DFT results

When Cd6S5Se [No. 21] is calculated with AM05, the m_e* is 0.11 m0. We ran r²SCAN on Mo on the Cr site in C15 TiCr2 (site fraction 1/16) and found that its unit-cell edge length a is 6.861 angstrom, its ⟨d⟩ from the doped site to its 6 NNs is 2.482 angstrom and its per-atom volume change ΔV/V_0 is 1.668 %. We ran HSE on a (100) slab of NiAuSn6 [No. 12] (9.4 Å thin film) and found that its work function φ is 4.24 eV. We ran GGA-PBEsol on a neutral missing N atom in CdIn2GeN4 [No. 121] (32-atom simulation cell, with respect to the elemental phases) and found that its energy of formation is 1.78 eV. We ran r2SCAN0 on Ge on the Sn site in Sn2Zr3Se8 [No. 12] (site fraction 1/4) and found that its calculated max. energy gap near E_F is 2.074 eV and its calculated E_gap (HOMO-LUMO) is 2.074 eV. We ran GGA-PBEsol on a neutral missing Y atom in Y3RuGa3Ge2 [No. 157] (cell size N_atoms = 27) and found that its D(E) averaged from about 0.4 eV below to about 0.4 eV above E_F is 0.443 states/eV per atom. We ran GGA-PBEsol on Ca2MgHg3O6 [C2/m] and found that its formation energy per atom is -1.72 eV/atom. When a (001) slab of Zr6Zn5In [No. 71] (13.1 Å thin film) is calculated with r²SCAN, the D(E) averaged from about 0.2 eV below to about 0.2 eV above E_F is 0.826 states/eV per atom. We ran r2SCAN+D3(BJ) on Cu3AgBr2Cl6 [No. 8] (remark: doubtful) and found that its ΔH_mix relative to Ag2BrCl3 (Pm) and Cu2BrCl3 (Pm) is -3.117 meV/atom. When CrCuAl [No. 129] is calculated with r2SCAN+rVV10, the D(E) averaged from about 0.4 eV below to about 0.4 eV above E_F is 0.410 states/eV per atom. When a (110) thin film of WRh8 (approx. thickness: 11 Å, orientation: {100} (parent cubic basis), substitution: Co for outermost Rh) is calculated with GGA-PBEsol, the average nearest-neighbor distance ⟨d_NN⟩ is 2.537 angstrom, the thickness t measured between outermost atomic centres is 9.066 angstrom and the shortest interatomic distance between a substituted site and the remainder of the film is 2.474 angstrom. When the (11-20) surface of MgB [R-3m] (6.2 Å film) is calculated with r²SCAN, the specific surface energy is 1.66 J m⁻². We ran GGA-PBEsol on the (10-10) surface of PdPtGe [P63mc] (7.1 Å film) and found that its work function φ is 4.66 eV. We ran r²SCAN on L12 AgCu3 [Pm-3m] and found that its unit-cell edge length a is 3.731 angstrom, its density is 9.547 g/cm^3, its average nearest-neighbor distance ⟨d_NN⟩ is 2.638 angstrom and its separation of the closest pair of atoms is 2.638 angstrom. We ran BLYP on a neutral missing Zn atom (site 1 of 3) in ordered Mg0.125Zn0.875S [No. 156] (32-atom simulation cell, with respect to the elemental phases) (remark: doubtful: it includes the strain energy of another functional's geometry) and found that its energy of formation is 3.86 eV. When Ti on the Zn site (site 1 of 3) in 6H-zinc sulfide (site fraction 1/18) is calculated with PBEsol+DMFT, the largest long-lived d-shell local moment in the paramagnetic state is 1.909 μ_B and the maximum short-time (τ = 0) d-shell moment is 2.088 μ_B. When a neutral missing Mo atom (14-fold site) in Nb3WMo4 [No. 123] (32-atom simulation cell, with respect to the elemental phases) is calculated with r2SCAN+SOC (remark: doubtful: it includes the strain energy of another functional's geometry), the energy of formation is 3.80 eV. We ran r²SCAN on Hf6Ta4Ga5Ge [No. 12] (dopants close together) and found that its D(E) averaged from about 0.4 eV below to about 0.4 eV above E_F is 0.405 states/eV per atom and its E_int of the pair (< 0 for attraction) is 0.025 eV. When the neutral F interstitial in Cs2KCrBr6 [No. 225] (cell size N_atoms = 30) is calculated with GGA-PBEsol, the total magnetization of the cell is 8 μ_B and the largest local spin magnetic moment μ_spin is 2.848 μ_B. We ran r2SCAN+SOC on Y8C3N [No. 166] and found that its calculated energy band gap is 0.00 eV. When RbLiCdS2 [C2/m] is calculated with HLE16, the m_e* is 0.42 m0. We ran PBEsol+DMFT on a neutral O vacancy in cubic perovskite SrFeO3 [Pm-3m] (35-atom cell) and found that its largest long-lived d-shell local moment in the paramagnetic state is 4.162 μ_B and its maximum short-time (τ = 0) d-shell moment is 4.263 μ_B. We ran vdW-DF2 on a neutral missing Cs atom (next to 1 P) in Cs2Sr2PAs [No. 99] (cell size N_atoms = 24) (remark: doubtful: the moment doesn't fit the electron count, so bands are partly filled on this k-mesh) and found that its total magnetization of the cell is 0.796 μ_B and its largest local spin magnetic moment μ_spin is 0.046 μ_B. When a neutral H interstitial in Ca5Ge3H [I4/mcm] (36-atom cell, from the pure elements) is calculated with GGA-PBEsol (remark: doubtful: it relaxed to a cell whose proportions differ from the given one's by over 8%), the energy of formation is -0.27 eV. When YAlSi2 [No. 164] is calculated with r²SCAN, the D(E) averaged from about 0.2 eV below to about 0.2 eV above E_F is 0.271 states/eV per atom. We ran r²SCAN on a (111) slab of Sc2Rh6B [No. 225] (9.1 Å thin film) and found that its average nearest-neighbor distance ⟨d_NN⟩ is 2.205 angstrom, its separation of the film's two opposite outermost atomic planes is 6.850 angstrom and its separation of the closest pair of atoms is 2.030 angstrom. When Hf2Mo2C3 [No. 12] is calculated with r²SCAN, the unit-cell edge length a is 10.70 angstrom, the lattice constant b is 3.181 angstrom, the c-axis lattice parameter is 5.429 angstrom, the density is 10.91 g/cm^3, the average nearest-neighbor distance ⟨d_NN⟩ is 2.146 angstrom and the angle between the a and c axes of the conventional cell is 105.5 degrees. We ran GGA-PBEsol on BaCaLa2Rh [No. 10] and found that its D(E) averaged from about 0.4 eV below to about 0.4 eV above E_F is 1.137 states/eV per atom. We ran HSE on Pt5Au4 [No. 139] and found that its D(E) averaged from about 0.2 eV below to about 0.2 eV above E_F is 0.430 states/eV per atom. When Mn2IrO4 [No. 65] is calculated with GGA-PBEsol, the calculated energy band gap is 0.00 eV. We ran HSE on a (100) slab of HfGe2BiO8 [No. 119] (10.2 Å thin film) and found that its D(E) averaged from about 0.2 eV below to about 0.2 eV above E_F is 0.161 states/eV per atom. We ran r²SCAN on a (001) slab of YNi4Sn6 [No. 121] (9.3 Å thin film) and found that its calculated energy band gap is 0.00 eV.